{"formula": "a free-standing (210) film of 8 cation layers cut from antipolar orthorhombic (Pbca) Hf0.5Zr0.5O2", "case": "indexed on a 10.0 × 5.2 × 5.1 Å cell, Hf and Zr in alternate planes, bare", "xc": "r2SCAN+rVV10", "remark": "not checked against measurements", "mean bond length in cation layer 1 (counted from the face with the higher vacuum level) [Å]": 2.069, "mean bond length in cation layer 2 (counted from the face with the higher vacuum level) [Å]": 2.136, "mean bond length in cation layer 3 (counted from the face with the higher vacuum level) [Å]": 2.137, "mean bond length in cation layer 4 (counted from the face with the higher vacuum level) [Å]": 2.141, "mean bond length in cation layer 5 (counted from the face with the higher vacuum level) [Å]": 2.141, "mean bond length in cation layer 6 (counted from the face with the higher vacuum level) [Å]": 2.136}
{"formula": "amorphous Ta2O5 substrate (OH coverage 4.7 nm⁻²) bearing the MoCl4* and Cl* fragments of MoCl5 in a relaxed configuration where Mo has pulled one O off the surface", "case": "reaction MoOCl4* + H2 → MoHCl4(OH)*, 1.27 nm² supercell", "xc": "r2SCAN+rVV10", "remark": "one patch of a glass that a learned potential made; the precursor's own reaction is doubtful; the reference surface relaxed to a lower form; the slab has a lower form", "Bader charge of the reacting O atom at the transition state [e]": -0.88, "Bader charge of the reacting Mo atom at the transition state [e]": 2.16}
{"formula": "Hf_Si in δ-Ni2Si(100) (Ni termination, depth 3.5 Å)", "case": "indices refer to a cell with b < a < c", "xc": "r2SCAN+rVV10 on rescaled rev-vdW-DF2 geometries", "remark": "the same calculation in rev-vdW-DF2 missed its lab check on pure metals; the clean slab may be magnetic; metastable, as a structure with a displaced host atom lies lower", "substitution energy (Hf taken from solid Hf, Si returned to solid Si) [eV]": 1.17}
{"formula": "non-crystalline In–Ga–Zn oxide with [In]:[Ga]:[Zn] = 4:1:1", "case": "O atom (bonded to 3 In and 1 Zn at 1.95 to 2.24 Å), pristine structure from quench run 3", "xc": "HSE06 on r2SCAN geometries", "remark": "such values missed their lab check; a learned potential made the glass", "quadrupole coupling C_Q of ¹⁷O [MHz]": 1.72}
{"formula": "zinc blende indium monophosphide", "case": "Li_In, net charge -2 per defect, number density 1 x 10^20/cm^3, scattering by free charge carriers excluded", "xc": "r2SCAN + T-matrix and Boltzmann transport", "remark": "this method missed its lab check on dopants that give free carriers; the defect's scattering is probably a little low; the change in the bonds probably reaches beyond the atoms calculated", "mean phonon-defect scattering rate (0.5 THz) [ns⁻¹]": 0.11, "mean phonon-defect scattering rate (1 THz) [ns⁻¹]": 2.2, "mean phonon-defect scattering rate (1.5 THz) [ns⁻¹]": 18, "mean phonon-defect scattering rate (2 THz) [ns⁻¹]": 48, "mean phonon-defect scattering rate (3 THz) [ns⁻¹]": 130}
{"formula": "Si–Si bond scission in Si(GeH3)(SiH3)(OH)-SiH3 (SiGe cluster model) by aqueous F⁻", "case": "3 additional explicit waters, etchant concentration 1 mol/L, associative mechanism, alternative to the lowest-energy path located", "xc": "PBE0-D3(BJ)/SMD//B3LYP-D4", "remark": "this method missed its lab check", "Gibbs energy barrier at 25 °C (largest rise from the reactants or any minimum reached first) [kJ/mol]": 79.6}
{"formula": "gas-phase dissociation VO(OiPr)2 → VO(OiPr) + OiPr", "xc": "r2SCAN-D4//ωB97X-D3(BJ)", "remark": "not checked against measurements", "bond dissociation energy at 0 K [eV]": 4.72}
{"formula": "HF on amorphous SiO2 with 4.1 Si-CH3 groups/nm²", "case": "0.69 intact molecules per nm²", "xc": "r2SCAN+rVV10", "remark": "one small patch, and a learned potential made the glass", "deformation energy of the surface [eV]": 0.05, "deformation energy of the adsorbate [eV]": 0.02, "interaction energy of the deformed adsorbate and surface [eV]": -0.55, "nonlocal dispersion term of the adsorption energy [eV]": -0.10, "zero-point energy change on adsorption [eV]": 0.08, "highest harmonic wavenumber of the adsorbate [cm-1]": 3559}
{"formula": "thermal ALD cycle MoO2Br2 / purge / N2H4 / purge for Mo on Mo(321)", "case": "doses: 10 Pa for 2 s then 100 Pa for 10 s, with 5 s purges", "xc": "a mean-field microkinetic model on RPBE//rev-vdW-DF2 (worse than guessing on published processes)", "remark": "this model missed its lab check; every site acts as a step edge in the model; saturation is unsure, as dense layers rebuild the surface; no growth of Mo; that may be false, as this functional puts deposition too far uphill", "net Mo growth per cycle (100 °C) [atoms/nm²]": 0.00, "net Mo growth per cycle (200 °C) [atoms/nm²]": 0.00, "net Mo growth per cycle (300 °C) [atoms/nm²]": 0.00, "net Mo growth per cycle (400 °C) [atoms/nm²]": -0.025}
{"formula": "bare (0001)-oriented β-Si3N4 surface", "case": "Hf atom (bonded to 4 Cl, and to 3 N of the surface) of intact adsorbed HfCl4, θ = 0.67 nm⁻²", "xc": "HSE06 ΔSCF on r2SCAN+rVV10 geometries", "remark": "its lab check passed, but had no case like this; the surface is metastable, as it has a lower form; partly dissociated, with a bond stretched by over 18%; its calibration, in a metal, may not carry over; less sure, as electrons probably drifted into a level that the hole pulls down; less sure for a transition metal in a compound", "core-level Hf 4f7/2 binding energy (from the vacuum level of the adsorbate-free surface, calibrated to one measured line) [eV]": 22.55}
{"formula": "aqueous-phase conversion of [Hf(OH)6]²⁻ to [Hf(C2O4)(OH)4]²⁻ with uptake of one C2H2O4 and release of 2 H2O", "case": "ligand, in any protonation state: oxalate", "xc": "ωB97M-V/SMD//B3LYP-D4 with 12 explicit outer waters", "remark": "not checked against measurements, and ωB97M-V/SMD's mean absolute error on binding constants is 1.8 log units; a structure keeps a stray imaginary mode", "log10 of the equilibrium constant at 25 °C": 15.8, "standard Gibbs energy of reaction at 25 °C [kJ/mol]": -90.3}
{"formula": "SnO2 (P42/mnm) at a substitutional Ta doping level of 8.6×10²⁰/cm³ (3.12% of Sn positions)", "case": "non-SOC calculation, ordered array of neutral impurities, host at its undoped r2SCAN lattice constants", "xc": "HSE06 on r2SCAN geometries", "remark": "not checked against measurements", "mean energy of the lowest Ta d level in the conduction band (above the valence band edge) [eV]": 4.48, "bottom of the lowest Ta d level in the conduction band (above the valence band edge) [eV]": 4.43, "top of the lowest Ta d level in the conduction band (above the valence band edge) [eV]": 4.51, "filling of the lowest Ta d level in the conduction band [%]": 0.0, "share on Ta of the lowest Ta d level in the conduction band [%]": 60}
{"formula": "CH3NH* → CH3N* + H* on the Al-terminated Al3Ta(110) surface", "xc": "harmonic transition-state theory on rev-vdW-DF2", "remark": "this method missed its lab check on barriers", "log10 of the forward rate constant in s⁻¹ (200 °C)": 0.7, "log10 of the forward rate constant in s⁻¹ (300 °C)": 3.0, "log10 of the forward rate constant in s⁻¹ (400 °C)": 4.7, "log10 of the backward rate constant in s⁻¹ (300 °C, per site at unit coverages)": 5.1}
{"formula": "contact between two (110) faces of MoSi2 in the C11b structure separated by 11.3 carbon atoms per square nanometre", "case": "sequence from the lowest layer up, close-packed atomic rows parallel to each other", "xc": "r2SCAN + Landauer transport", "remark": "this method missed its lab check on sharp joins of pure metals; an idealized interface; sensitive to the cell, as the crystal has few channels; a lower structure may exist", "specific resistance [fΩ m²]": 7.68, "mean electron reflection probability [%]": 46.3, "Landauer conductance per area [×10¹⁵ S/m²]": 0.06029}
{"formula": "amorphous In-Ga-Zn oxide (In:Ga:Zn = 4:2:3)", "case": "O atom (bonded to 3 In; 3.12 Å from the defect) at interstitial H (charge -1; as H on metal; nearest metals In at 1.8 Å, In at 2.0 Å, Ga at 2.8 Å, Zn at 3.3 Å and Zn at 3.4 Å)", "xc": "r²SCAN", "remark": "not checked against measurements; a learned potential made the glass; usually not the lowest form at this charge; includes a lasting rearrangement of the glass; without the cell's charged background, about 0.2 eV higher per unit of positive charge; with the core hole its sign may differ", "initial-state O 1s binding-energy shift (relative to its element's mean in the defect-free film) [eV]": 0.10, "initial-state O 1s binding-energy shift (relative to the same atom without the defect) [eV]": -0.19}
{"formula": "Bi2Te3-type indium sesquitelluride", "case": "cell and coordinates from the r²SCAN meta-GGA", "xc": "r²SCAN", "remark": "without dispersion, so weakly bound layers or chains may lie too far apart", "ballistic conductance per area (across the (0001) plane) [×10¹⁵ S/m²]": 0.164, "ballistic conductance per area (across the (10-10) plane) [×10¹⁵ S/m²]": 0.0959, "ballistic conductance per area (across the (11-20) plane) [×10¹⁵ S/m²]": 0.0951, "ballistic conductance per area (across the (10-11) plane) [×10¹⁵ S/m²]": 0.0978}
{"formula": "gaseous Te(OEt)2", "case": "name: diethoxotellurium", "xc": "ωB97X-D3(BJ)", "Hirshfeld charge on the Te atom [e]": 0.31, "Hirshfeld charge on each ethoxo ligand [e]": -0.16}
{"formula": "2H-aluminium nitride", "case": "V_N, spin magnetic moments of 0 and 1 μB in charge states -1 and -2, respectively", "xc": "DD-r2SCAN", "remark": "the spin is unsure; a lower electronic state was found; such values missed their lab check", "emission width at 0 K (hole capture at charge -2) [eV]": 0.42}
{"formula": "Al-doped polar orthorhombic Hf0.5Zr0.5O2 (Pca2₁) with Al on 6.25% of cation sites and charge-compensating vacancies on 1.56% of O sites", "case": "(001) layer strained biaxially by +1%, random alloy modelled by a single Hf15Zr15Al2O63 SQS, no domain walls, long axis as 1 and polarization direction as 3, fluorite taken as the nonpolar reference", "xc": "r²SCAN", "remark": "not checked against measurements", "piezoelectric constant e33 [C/m²]": -1.43, "piezoelectric constant e31 [C/m²]": -2.39, "piezoelectric constant e32 [C/m²]": -1.59, "piezoelectric constant e15 [C/m²]": -0.44, "piezoelectric constant e24 [C/m²]": 0.85}
{"formula": "the gas-phase ion-pair formation e⁻ + Se(vinyl) → Se⁻ + C2H3⁺ + e⁻", "xc": "B2GP-PLYP-D3(BJ)//ωB97X-D3(BJ)", "remark": "not checked against measurements", "thermochemical threshold energy at 0 K [eV]": 9.80}
{"formula": "rutile TiO2 with 2 Al for Ti and 1 O vacancy in 8 formula units", "case": "lowest arrangement found, (110) film at +2% biaxial strain, space group Cm, the ideal rutile cell's axes a ≤ b, single domain at 0 K and fixed strain", "xc": "r2SCAN+rVV10 with PBEsol's Born charges and ε∞", "remark": "this method missed its lab check; the cell is polar, so this may be a frozen ferroelectric's response; undoped rutile TiO2 comes out much too soft", "mean static permittivity": 55.2, "static permittivity normal to the film": 41.1, "static permittivity along a": 43.9, "static permittivity along b": 43.9, "static permittivity along c": 77.9}
{"formula": "Ga-doped polar orthorhombic HfO2 (Pca2₁) with Ga on 18.8% of cation sites and charge-compensating vacancies on 4.69% of O sites", "case": "zero stress, one Hf26Ga6O61 SQS supercell, best unconstrained minimum-energy path found for switching 32 f.u.", "xc": "r²SCAN", "remark": "not checked against measurements", "switching barrier [meV per formula unit]": 80.0}
{"formula": "H2O2 adsorbed on the hydroxylated anatase TiO2 (001) surface (4.7 terminal OH nm⁻²)", "case": "0.78 intact molecules per nm²", "xc": "RPBE-D3//r2SCAN+rVV10", "remark": "not checked against measurements; the real surface's reconstruction is left out", "adsorption energy (negative if bound) [eV]": -0.49}
{"formula": "elementary step HCl* + O* → OH* + Cl* on Mo3Si(110) with Si termination", "xc": "harmonic transition-state theory on r2SCAN+rVV10//rev-vdW-DF2", "remark": "the same calculation in rev-vdW-DF2 missed its lab check on barriers; no saddle was found on the path", "log10 of the forward rate constant in s⁻¹ (200 °C, per site at unit coverages)": 13.0, "log10 of the forward rate constant in s⁻¹ (300 °C, per site at unit coverages)": 13.1, "log10 of the forward rate constant in s⁻¹ (400 °C, per site at unit coverages)": 13.1, "log10 of the backward rate constant in s⁻¹ (300 °C, per site at unit coverages)": 5.3}